Computed values

V2MoRe (No. 216) was studied in PBEsol (remark: without LO-TO splitting), where its highest phonon wavenumber at q = 0 (without LO–TO splitting) equals 305 cm⁻¹.
Pd5Pt (P4/mmm) (on the lattice of Pd5Ni) was studied in EAM (force field) (remark: without LO-TO splitting), where its highest phonon wavenumber at q = 0 (without LO–TO splitting) equals 228 cm⁻¹.
orthorhombic chromium monoboride (+1.5% shear, axes [001] and [010]) was studied in r²SCAN (remark: without LO-TO splitting), where its highest phonon wavenumber at q = 0 (without LO–TO splitting) equals 837 cm⁻¹.
ScSnTe3 (No. 162) was studied in r2SCAN+D3(BJ) (remark: without LO-TO splitting), where its highest phonon wavenumber at q = 0 (without LO–TO splitting) equals 235 cm⁻¹.